Computed values

Compound, Case, Theory, Remark, "Reaction energy Er for occupying the vacant O site from ½Cl2 (charge state going from 0 to +1, electron chemical potential at the CBM, negative if downhill) [eV]", "Reaction energy Er for occupying the vacant O site from ½Cl2 (charge state going from +2 to +1, electron chemical potential at the CBM, negative if downhill) [eV]"
substitutional Cl at the O site in low-density amorphous InGaZnO4 (ρ = 4.75 g/cm³), "at an O site originally bonded to Zn at 2.06 Å, In at 2.07 Å, In at 2.09 Å", r2SCAN meta-GGA, a learned potential made the glass; not checked against measurements; one site in one model, -1.85, -2.49